Simulation summary

crystal & system & method & remark & result \\
\hline
gaseous ScMe & name: methylscandium & ωB97M-V//ωB97X-D3(BJ) & spin-contaminated & electronic energy of the triplet state with respect to the singlet state 0.29 eV \\
gaseous RhS2⁻ & singlet, anion of: rhodium disulfide & B2GP-PLYP-D3(BJ)//ωB97X-D3(BJ) & a ground state's spin is unsure; lacks the spin-orbit correction & electronic energy of the triplet state with respect to the singlet state 0.21 eV; electronic energy of the quintet relative to the singlet 0.85 eV \\
gaseous PBr2⁻ & singlet, anion of: phosphorus dibromide & PBE0-D3(BJ)//ωB97X-D3(BJ) & - & electronic energy of the triplet state with respect to the singlet state 0.18 eV \\
gaseous TaFCl3⁻ & singlet, anion of: trichlorofluorotantalum & ωB97M-V//ωB97X-D3(BJ) & spin-contaminated & electronic energy of the triplet state with respect to the singlet state 0.27 eV \\
gaseous AsI2⁻ & singlet, anion of: arsenic diiodide & ωB97M-V//ωB97X-D3(BJ) & a ground state's spin is unsure & electronic energy of the triplet state with respect to the singlet state 0.12 eV \\
gaseous TaCl2(OH) & name: dichloro(hydroxo)tantalum & ωB97M-V//ωB97X-D3(BJ) & a ground state's spin is unsure; spin-contaminated & electronic energy of the triplet state with respect to the singlet state 0.14 eV \\
gaseous IrF2(NH2) & name: amidodifluoroiridium & ωB97M-V//ωB97X-D3(BJ) & - & electronic energy of the triplet state with respect to the singlet state 0.16 eV \\
gaseous IrMe2⁻ & singlet, anion of: dimethyliridium & B2GP-PLYP-D3(BJ)//ωB97X-D3(BJ) & a ground state's spin is unsure & electronic energy of the triplet state with respect to the singlet state 0.48 eV \\
gaseous Ir(O)H2⁻ & singlet, anion of: dihydridooxoiridium & ωB97M-V//ωB97X-D3(BJ) & - & electronic energy of the triplet state with respect to the singlet state 0.24 eV \\
gaseous AuO⁻ & singlet, anion of: gold monoxide & r2SCAN-D4//ωB97X-D3(BJ) & - & electronic energy of the triplet state with respect to the singlet state 0.29 eV \\
gaseous IrF3Cl⁺ & singlet, cation of: chlorotrifluoroiridium & B2GP-PLYP-D3(BJ)//ωB97X-D3(BJ) & a ground state's spin is unsure & electronic energy of the triplet state with respect to the singlet state 0.04 eV; electronic energy of the quintet relative to the singlet 0.17 eV \\
gaseous MoO(acac)⁻ & singlet, anion of: (acetylacetonato)oxomolybdenum & PBE0-D3(BJ)//ωB97X-D3(BJ) & the triplet is spin-contaminated, so the true gap may differ much & electronic energy of the triplet state with respect to the singlet state -0.01 eV \\
gaseous Zr(NH2)2(NMe2)⁻ & singlet, anion of: diamido(dimethylamido)zirconium & B2GP-PLYP-D3(BJ)//ωB97X-D3(BJ) & - & electronic energy of the triplet state with respect to the singlet state 0.72 eV \\
gaseous GaMe2(AsH3)⁻ & singlet, anion of: (arsine)dimethylgallium & PBE0-D3(BJ)//ωB97X-D3(BJ) & - & electronic energy of the triplet state with respect to the singlet state 0.60 eV \\
gaseous WCp(CO)(NO) & name: carbonyl(cyclopentadienyl)(nitrosyl)tungsten & B2GP-PLYP-D3(BJ)//ωB97X-D3(BJ) & a ground state's spin is unsure & electronic energy of the triplet state with respect to the singlet state 0.72 eV \\
gaseous Ta(NEt2)3 & name: tris(diethylamido)tantalum & r2SCAN-D4//ωB97X-D3(BJ) & - & electronic energy of the triplet state with respect to the singlet state 0.14 eV \\
gaseous ZrMe3⁻ & singlet, anion of: trimethylzirconium & B2GP-PLYP-D3(BJ)//ωB97X-D3(BJ) & - & electronic energy of the triplet state with respect to the singlet state 0.48 eV \\
gaseous PdF3⁻ & singlet, anion of: palladium trifluoride & PBE0-D3(BJ)//ωB97X-D3(BJ) & - & electronic energy of the triplet state with respect to the singlet state 0.20 eV \\
gaseous Zr(MeCp)2Me⁻ & singlet, anion of: methylbis(methylcyclopentadienyl)zirconium & r2SCAN-D4//ωB97X-D3(BJ) & a ground state's spin is unsure & electronic energy of the triplet state with respect to the singlet state 0.00 eV \\
gaseous Pt(OH)⁻ & singlet, anion of: hydroxoplatinum & ωB97M-V//ωB97X-D3(BJ) & - & electronic energy of the triplet state with respect to the singlet state 0.44 eV \\
gaseous Pd(O2CH)⁻ & singlet, rearranged, anion of: (formato)palladium & r2SCAN-D4//ωB97X-D3(BJ) & - & electronic energy of the triplet state with respect to the singlet state 0.42 eV \\
gaseous IrCp(SMe2) & name: (cyclopentadienyl)(dimethyl sulfide)iridium & PBE0-D3(BJ)//ωB97X-D3(BJ) & a ground state's spin is unsure & electronic energy of the triplet state with respect to the singlet state 0.12 eV \\
gaseous OsO & name: osmium monoxide & PBE0-D3(BJ)//ωB97X-D3(BJ) & a ground state's spin is unsure; lacks the spin-orbit correction & electronic energy of the triplet state with respect to the singlet state 0.03 eV; electronic energy of the quintet relative to the singlet -0.13 eV \\
gaseous Ta(NtBu)(NH2) & name: amido(tert-butylimido)tantalum & r2SCAN-D4//ωB97X-D3(BJ) & - & electronic energy of the triplet state with respect to the singlet state 0.23 eV \\